Calculated properties

- Ga$_{6}$AlN$_{3}$As$_{4}$ [R3m]: r2SCAN calculated band-gap energy 0.0 eV
- ordered K$_{0.5}$Li$_{0.5}$NbS$_{3}$ [R3], under biaxial strain of +1% in the (10-10) plane: HSE06 calculated band-gap energy 2.0 eV
- SrAg$_{2}$Pt [Cmcm], constrained to the SrMg$_{2}$Pt lattice: r2SCAN+SOC calculated band-gap energy 0.0 eV
- BeAg2GeS4 [I-4]: r2SCAN calculated band-gap energy 1.9 eV
- scandium dioxide (ScO$_{2}$) [Fm-3m]: PBEsol calculated band-gap energy 0.0 eV
- Nb$_{11}$W [Immm], under 20 GPa pressure: HISS calculated band-gap energy 0.0 eV
- CH3F2NOS [P-1], at 2 GPa: DD-r2SCANH calculated band-gap energy 9.5 eV
- cubic double perovskite strontium aluminum tantalate, +2% [110] uniaxial strain: TPSSh calculated band-gap energy 4.5 eV